orthorhombic AlIn2Sb3 [C222, orthorhombic]; PBE0 (remark: doubtful: it includes the strain energy of another functional's geometry); total energy with respect to the I-4m2-ordered phase: -2.903 meV/atom
ScGeSbTe4 [Cccm]; MS2; total energy with respect to the I-4m2-ordered phase: 21.48 meV/atom